Simulation summary

With DFT (PBE), we obtain for InSc2Y2N5 (space group I4/mmm) a unit-cell parameter a of 3.346 angstrom, a c lattice constant of 23.62 angstrom, a density of 5.684 g/cc, a mean nearest-neighbour (NN) spacing of 2.272 angstrom and a separation of the closest pair of atoms of 2.164 angstrom.

With PBE+D3(BJ), we obtain for a 2D sheet of TaSe2 (space group P63/mmc) (4 monolayers) a cleavage energy Ecl of 0.57 J/m2.